First-principles data

At the r2SCAN meta-GGA level, BaMgAu₄Ga₂ in R3̄m shows a DOS(EF) (with SOC) of 0.41 per eV per atom. According to r2SCAN meta-GGA, HfCrGe in I4/mmm has a n(Ge 4p) per atom summed over filled states of 3.2 and a band center ε_4p − EF of occupied Ge states of -3.48 eV.